crystal	case	functional	remark	²H quadrupole coupling constant C_Q [MHz]	EFG tensor asymmetry
low-density amorphous InGaZnO4 (4.75 g/cm³)	H atom (neighbours Zn at 1.53 Å (which has 2 O); nearest O at 3.10 and 3.13 Å) at an O vacancy with one H 3.0 Å away (charge -1; as H on metal; the missing O was bonded to 2 In and 1 Zn; the metals nearest to the vacant site are In at 1.4 Å, In at 2.4 Å, Zn at 2.6 Å, Ga at 3.1 Å and In at 3.7 Å)	r2SCAN	such values missed their lab check, which had only other elements; a learned potential made the glass; metals trap two of the electrons, and in HSE06 such forms are almost never as stable as charge +1	0.074	0.03
amorphous InZnO_x (In/Zn = 1/5)	H atom (neighbours Zn at 1.66 Å (which has 3 O), Zn at 1.67 Å (3 O); nearest O at 2.73 and 2.73 Å) at an O vacancy holding two H (charge 0; as two H on metals; the missing O was bonded to 4 Zn; nearest metals Zn at 1.9 Å, Zn at 1.9 Å, Zn at 2.3 Å, Zn at 2.4 Å and Zn at 3.1 Å)	HSE06 on r2SCAN geometries	such values missed their lab check, which had only other elements; a learned potential made the glass	0.051	0.88
amorphous In-Ga oxide (In:Ga = 1:5)	H atom (neighbours Ga at 1.55 Å (which has 3 O); nearest O at 2.49 and 2.55 Å) at an O vacancy holding one H (charge +1; as H on metal; the missing O was bonded to 1 In and 2 Ga; nearest metals Ga at 1.7 Å, In at 2.2 Å, Ga at 2.8 Å, Ga at 3.0 Å and Ga at 3.3 Å)	r2SCAN	such values missed their lab check, which had only other elements; a learned potential made the glass; includes a lasting rearrangement of the glass	0.076	0.07
amorphous 4:1:1 indium-gallium-zinc oxide	H atom (of a hydroxyl; nearest O at 0.965 and 2.40 Å; its O has In at 2.28 Å (which has 6 O), In at 2.41 Å (6 O), In at 2.48 Å (6 O)) at interstitial H (charge +1; as a hydroxyl; nearest metals In at 2.7 Å, Zn at 2.7 Å, Zn at 2.8 Å, In at 2.8 Å and In at 2.9 Å)	r2SCAN	such values missed their lab check, which had only other elements; a learned potential made the glass	0.309	0.04